First-principles data

Within DFT (r2SCAN), cubic GaCuRhSc (space group #216) is found to have an average partial charge on scandium by Bader partitioning of 1.56 e, an average partial charge on rhodium by Bader partitioning of -1.24 e, an average partial charge on copper by Bader partitioning of -0.39 e and an average partial charge on gallium by Bader partitioning of 0.07 e.
Within DFT (r2SCAN), hexagonal Hf3C2S (space group #194) is found to have a formation enthalpy of -1.4 eV per atom.
monoclinic IrSnTe (space group #14) was studied in DFT (r2SCAN), where its tellurium 5s occupation number per atom equals 1.8, its centre of gravity of the occupied Te 5s states with respect to the top of the valence band equals -11.93 eV, its tellurium 5p occupation number per atom equals 4.1 and its centre of gravity of the occupied Te 5p states with respect to the top of the valence band equals -3.71 eV.
orthorhombic Ga4CuPtSr2 (space group #38) was studied in DFT (r2SCAN), where its volume-normalized absorption cross section of a small nanosphere in water (400–700 nm) equals 23 μm²/μm³ and its volume-normalized absorption cross section of a small nanosphere in water (700–1350 nm) equals 5.7 μm²/μm³.